Calculated properties

r2SCAN molecular dynamics run on initially bare MgO(100), then modified (O replaced by 2 F: 2.8 per nm²), recoil ejection of MgF from the surface, kick along the outward normal to the group MgF as a whole with ligands that it shared with its neighbours, which has 3 Mg-F and 1 F-Mg bonds to the surface and whose Mg is outermost, 1.41 nm² cell at 0 K, one trajectory after a recoil of 15.66 eV finished: MgF center-of-mass kinetic energy along the surface normal at 6.51 fs = 14.79 eV, MgF center-of-mass kinetic energy along the surface normal at 13.23 fs = 12.92 eV, MgF center-of-mass kinetic energy along the surface normal at 20.01 fs = 10.86 eV, MgF center-of-mass kinetic energy along the surface normal at 26.69 fs = 9.09 eV, MgF center-of-mass kinetic energy along the surface normal at 35.38 fs = 7.24 eV, MgF center-of-mass kinetic energy along the surface normal at 44.93 fs = 5.64 eV
r2SCAN+rVV10 run on amorphous SiO₂ with a surface OH density of 4.1 nm⁻², band of the Si-O stretch of O bonded to Hf and Si (mixed with the antisymmetric Hf-O stretch of O bonded to Hf and Si; Si-O stretch of OH bonded to Si; the lower in wavenumber of 2 such; one mode per cell) at the reacting site after the step O-H* + O-HfI3* → (O)2HfI2* + HI (earlier: HfI4 binds at O-H and loses I as HI), slab model with a cell area of 1.5 nm² (remark: not checked against measurements; one small patch, and a learned potential made the glass; the product may have lower forms) finished: IIR per cell (E ⊥ surface) = 0.3 km/mol
RPBE run on diffusion of the interstitial F along the coherent interface of C54 TiSi2(001) with O-terminated α-quartz SiO2(0001), 1:1 surface cell match, 0.1° rotation, SiO₂ strained by -2.9% and -3.4%, a < b < c setting (remark: the same calculation in r2SCAN missed its lab check; an idealized interface) finished: migration activation energy Ea,m parallel to [110] = 1.68 eV, migration energy barrier for the in-plane direction perpendicular to [110] = 1.68 eV
binary-encounter-Bethe (BEB) theory on G0W0 levels//ωB97X-D3(BJ) run on gaseous SiH2Br, name: bromosilyl radical (remark: not checked against measurements) finished: electron energy E_max at peak ionization cross section = 58 eV
GGA-PBEsol run on pristine Ir(111), band of the C-C stretch of CH bonded to two C and Ru (the higher in wavenumber of 2 such; 2 modes per cell) at the reacting site after the step RuCp2 → Ru(C5H5)* + C5H5*, slab model with a cell area of 1.0 nm² (remark: not checked against measurements; the product may have lower forms) finished: IIR per cell (E ⊥ surface) = 0.3 km/mol
HSE run on α-Bi₂Te₃, O substituting for Te, 6c site, 3 Bi and 2 Te neighbors at an average distance of 3.36 Å (remark: spin-orbit coupling matters here, and is left out; a charge may not be stable; this method missed its lab check) finished: (+2/0) CTL above the VBM = 0.00 eV, (+2/0) CTL below the CBM = 0.86 eV
HSE06//r2SCAN+rVV10 run on HF-exposed β-Si₃N₄(101̄0) with 4.5 NH₂/nm² and 4.5 NH/nm², after 0.8 HF/nm² had adsorbed, removal of one surface atom as NH3(g), in-plane supercell area: 1.32 nm2 (remark: not checked against measurements; an upper bound) finished: removal energy at the easiest site found, with any ligands taken from the surface = 0.25 eV
HSE06 on r2SCAN geometries run on non-crystalline In-Zn oxide of metal composition In:Zn = 2:1, O atom (bonded to 3 In; 2.91 Å from the defect) at an O vacancy with one H 4.4 Å away (charge -1; as H on metal; the missing O was bonded to 2 In and 2 Zn; the metals nearest to the vacant site are In at 1.8 Å, In at 2.0 Å, Zn at 2.2 Å, Zn at 3.2 Å and In at 3.5 Å) (remark: such values missed their lab check; a learned potential made the glass; the structure isn't a minimum in HSE06; it may ionize in a larger cell; metals trap two of the electrons, and in HSE06 such forms are almost never as stable as charge +1) finished: NQCC C_Q for ¹⁷O = 5.05 MHz
r2SCAN with HSE06 band edges + a hydrogenic model with r2SCAN's band mass run on ordered Mg₀.₅Zn₀.₅O in Pmc2₁, #26, Br substituting for O, ordered alloy, lattice site 2a, coordination shell Mg ×2, Zn ×2 at avg. 1.98 Å, best-case growth for forming this defect, Δμ(Br) = -1.57 eV, Δμ(O) = -3.28 eV w.r.t. the pure elements (remark: the host itself is unstable; the chemical potentials are unsure; not converged with the cell's size; not checked against measurements) finished: energy of formation for net charge 0 with the electron chemical potential at the VBM = 2.33 eV
r2SCAN+rVV10 run on S vacancy decorated with 2 F atoms in the interfacial region of amorphous HfO₂ on monolayer WS₂, interface 1, 1.5 Å deep in the monolayer WS₂ (remark: one site in one model; one charge is only metastable; includes a wider rearrangement of the stack; the same calculation in HSE06 missed its lab check) finished: thermodynamic charge transition level ε(+1/0) relative to the valence band maximum of monolayer WS₂ = -0.22 eV
rev-vdW-DF2 run on reaction Ru(CH2CHCHCH2)(PhEt)* → Ru(CH2CHCHCH2)* + PhEt* on Ru(0001) precovered with 1.3 PhEt per nm², 1.59 nm² cell, PhEt: ethylbenzene (remark: this method missed its lab check on clean surfaces' barriers; an adsorbate's ring lies on the surface, and has nearly left its metal; an earlier saddle may be higher) finished: forward barrier Ea,fwd, referenced to the adsorbed reactant = 0.10 eV
harmonic transition-state theory on optB88-vdW//rev-vdW-DF2 run on the reaction SiH(CH3)3* → SiH(CH3)2* + CH3* on Mo(110) precovered with 5.3 I per nm², 1.12 nm² cell (remark: the same calculation in rev-vdW-DF2 missed its lab check on clean surfaces' barriers; the barrier may be too high, as the path starts above the reactants' lowest state; the layer rearranges into a higher form than its reference, and a lower one may exist; only an estimate, as no saddle converged; may be too fast, as any rise to the separated fragments isn't counted) finished: lg(k_fwd/s⁻¹) at 200 °C = -4.5, lg(k_fwd/s⁻¹) at 300 °C = -2.1, lg(k_fwd/s⁻¹) at 400 °C = -0.4, log10 of the reactive sticking probability at 300 °C, assuming no blocking by the layer = -14.3